r2SCAN+U gives Br1 Cl5 Np2 (Pm) a sizes of spin moments (with spin-orbit coupling, Np) of 3.65 μB and a net spin moment (with spin-orbit coupling) of 7.77 μB per formula unit. r2SCAN+U+rVV10 gives I8 Li5 Mn1 (Cmmm) a sizes of spin moments (with spin-orbit coupling, Mn) of 4.39 μB and a net spin moment (with spin-orbit coupling) of 4.16 μB per formula unit. DFT (r2SCAN) gives Mn3Ta2Se8 (Pbam) a sizes of spin moments (with spin-orbit coupling, Mn) of 3.35 μB, a sizes of spin moments (with spin-orbit coupling, Ta) of 0.30 μB and a net spin moment (with spin-orbit coupling) of 9.01 μB per formula unit. DFT (r2SCAN) gives Ce2 P6 Pa1 Th3 (C2/m) a sizes of spin moments (with spin-orbit coupling, Ce) of 0.84 μB. r2SCAN+rVV10 gives Na3Pb2USe6 (C2/m) a sizes of spin moments (with spin-orbit coupling, U) of 1.22 μB. r2SCAN+U gives Ni1 O24 P6 W3 (P1) a sizes of spin moments (with spin-orbit coupling, Ni) of 1.75 μB and a net spin moment (with spin-orbit coupling) of 0.09 μB per formula unit. DFT (r2SCAN) gives F6 Fr3 Np1 (C2/m) a sizes of spin moments (with spin-orbit coupling, Np) of 3.31 μB and a net spin moment (with spin-orbit coupling) of 3.88 μB per formula unit. r2SCAN+rVV10 gives Ba2 Mn1 Te3 (Cmcm) a sizes of spin moments (with spin-orbit coupling, Mn) of 4.31 μB. DFT (r2SCAN) gives Ce1 H1 Te1 (P6̄m2) a sizes of spin moments (with spin-orbit coupling, Ce) of 0.93 μB. r2SCAN+rVV10 predicts that Ba1 Br8 In2 Pa1 (P2/m) has a sizes of spin moments (with spin-orbit coupling, Pa) of 0.89 μB and a net spin moment (with spin-orbit coupling) of 0.93 μB per formula unit. r2SCAN+U gives Ra2AcUO6 (Fm-3m) a sizes of spin moments (with spin-orbit coupling, U) of 0.84 μB. DFT (r2SCAN) predicts that Al3 Ta1 Zr4 (I4/mcm) has a sizes of spin moments (with spin-orbit coupling, Zr) of 0.36 μB. DFT (r2SCAN) predicts that Tl2Cu2MnS4 (C2/m) has a sizes of spin moments (with spin-orbit coupling, Mn) of 3.72 μB and a net spin moment (with spin-orbit coupling) of 3.63 μB per formula unit. r2SCAN+rVV10 gives Ba2 Ni1 Sb2 (Ibam) a sizes of spin moments (with spin-orbit coupling, Ni) of 0.20 μB. r2SCAN+U+rVV10 gives K2FeSnCl6 (P-1) a sizes of spin moments (with spin-orbit coupling, Fe) of 3.58 μB. DFT (r2SCAN) predicts that CdIr2O6 (P-31m) has a sizes of spin moments (with spin-orbit coupling, Ir) of 0.60 μB. r2SCAN+rVV10 gives FrGdCdSe3 (Cmcm) a sizes of spin moments (with spin-orbit coupling, Gd) of 6.96 μB. r2SCAN+rVV10 gives Cl8 Cs1 Pa2 (P1̄) a sizes of spin moments (with spin-orbit coupling, Pa) of 1.18 μB and a net spin moment (with spin-orbit coupling) of 2.83 μB per formula unit. DFT (r2SCAN) predicts that O6 Os1 Ra2 Y1 (Fm3̄m) has a sizes of spin moments (with spin-orbit coupling, Os) of 1.30 μB. r2SCAN+U gives Cr2 Mn1 O6 Sn1 (R3) a sizes of spin moments (with spin-orbit coupling, Mn) of 4.14 μB, a sizes of spin moments (with spin-orbit coupling, Cr) of 2.44 μB and a net spin moment (with spin-orbit coupling) of 1.00 μB per formula unit. DFT (r2SCAN) predicts that Co1 Nb1 Ru1 Sn1 (F4̄3m) has a sizes of spin moments (with spin-orbit coupling, Co) of 1.69 μB, a sizes of spin moments (with spin-orbit coupling, Ru) of 0.26 μB and a net spin moment (with spin-orbit coupling) of 2.00 μB per formula unit. r2SCAN+U predicts that CoAu2F8 (P21/c) has a sizes of spin moments (with spin-orbit coupling, Co) of 2.63 μB. r2SCAN+rVV10 predicts that Fr2NaPuI6 (Fm-3m) has a sizes of spin moments (with spin-orbit coupling, Pu) of 4.73 μB. r2SCAN+rVV10 gives Pu2 Rb3 Se6 Zr1 (C2/m) a sizes of spin moments (with spin-orbit coupling, Pu) of 4.79 μB, a sizes of spin moments (with spin-orbit coupling, Zr) of 0.30 μB and a net spin moment (with spin-orbit coupling) of 10.68 μB per formula unit. DFT (r2SCAN) gives Al2 Am1 Eu1 O6 (Imm2) a sizes of spin moments (with spin-orbit coupling, Eu) of 6.15 μB, a sizes of spin moments (with spin-orbit coupling, Am) of 5.11 μB and a net spin moment (with spin-orbit coupling) of 11.81 μB per formula unit. DFT (r2SCAN) gives Cd2 Eu1 Sn2 Yb1 (P3m1) a sizes of spin moments (with spin-orbit coupling, Eu) of 6.85 μB. DFT (r2SCAN) gives L12 PdPt₃ a sizes of spin moments (with spin-orbit coupling, Pd) of 0.00 μB, a sizes of spin moments (with spin-orbit coupling, Pt) of 0.00 μB and a net spin moment (with spin-orbit coupling) of 0.00 μB per formula unit. DFT (r2SCAN) gives CoPt (Cmcm) a sizes of spin moments (with spin-orbit coupling, Co) of 2.20 μB, a sizes of spin moments (with spin-orbit coupling, Pt) of 0.41 μB and a net spin moment (with spin-orbit coupling) of 2.48 μB per formula unit. DFT (r2SCAN) gives Sr3Cu2TaO9 (P-3m1) a sizes of spin moments (with spin-orbit coupling, Cu) of 0.43 μB. r2SCAN+rVV10 gives Cl6 Pu1 Sc1 (C2/m) a sizes of spin moments (with spin-orbit coupling, Pu) of 4.52 μB and a net spin moment (with spin-orbit coupling) of 4.85 μB per formula unit. DFT (r2SCAN) gives Hf3Zr3MnTe2 (P-62m) a sizes of spin moments (with spin-orbit coupling, Mn) of 2.58 μB and a net spin moment (with spin-orbit coupling) of 2.09 μB per formula unit. r2SCAN+rVV10 predicts that Ga1 Gd1 I1 (P3̄m1) has a sizes of spin moments (with spin-orbit coupling, Gd) of 7.09 μB.